Calculations on TiNbMo2O6 [R3] (at 2.5 GPa) with DFT-PBEsol yield a calculated E_gap of 0.0 eV. Calculations on C₂H₆N₁₀S₂ [P1̄] with DFT (LDA) yield a calculated E_gap of 2.2 eV.